Calculated properties

With optB88-vdW, we obtain for a neutral Sc-site vacancy in Cu2RhSc in P4/mmm (supercell of 32 atoms) an electronic DOS in a window of about ±0.4 eV centered on the Fermi energy of 0.271 states/eV per atom. With DFT-PBEsol, we obtain for a neutral La-on-Ir antisite (site 3 of 3) in La2Ir4RhGe3 in P-4m2 (30-atom cell) an electronic DOS in a window of about ±0.4 eV centered on the Fermi energy of 0.574 states/eV per atom. With DFT-r2SCAN, we obtain for Mn substituting for Pd (4-fold site) in Pd6Ge2S in P-62m (8.33% Mn) an electronic DOS in a window of about ±0.4 eV centered on the Fermi energy of 0.394 states/eV per atom, a spin polarization near the Fermi level of -4.88 %, a total magnetic moment per cell of 2.257 μB and a maximum local spin moment of 3.039 μB. With optB86b-vdW, we obtain for a Pt-on-Ni substitution (site 2 of 5) in Co3Cu2Ni5 in P3m1 (dopant: Pt, 20%) an electronic DOS in a window of about ±0.4 eV centered on the Fermi energy of 1.088 states/eV per atom, a spin polarization near the Fermi level of -64.42 %, a total magnetic moment per cell of 7.927 μB and a maximum local spin moment of 1.773 μB. With HSE12s, we obtain for Cu substituting for Fe (site 2 of 2) in Mn3Fe4 in R3 (1 in 20) an electronic DOS in a window of about ±0.4 eV centered on the Fermi energy of 0.391 states/eV per atom, a spin polarization near the Fermi level of -36.50 %, a total magnetic moment per cell of 118.6 μB and a maximum local spin moment of 4.134 μB. Calculations on Ba3Al2SnO9 in P-3m1 with LAK yield an electronic DOS in a window of about ±0.4 eV centered on the Fermi energy of 0.741 states/eV per atom. Calculations on a Mn-on-Ti substitution (11-fold site) in GeSi2Ti6 in P31m (on 1 of 18 sublattice sites) with DFT-PBEsol yield an electronic DOS in a window of about ±0.4 eV centered on the Fermi energy of 0.729 states/eV per atom, a spin polarization near the Fermi level of 8.49 %, a total magnetic moment per cell of 1.418 μB and a maximum local spin moment of 2.196 μB. With v2-sregTM, we obtain for neutral interstitial B in Ga2NTi6 in P4/mmm (supercell of 36 atoms) an electronic DOS in a window of about ±0.4 eV centered on the Fermi energy of 0.960 states/eV per atom.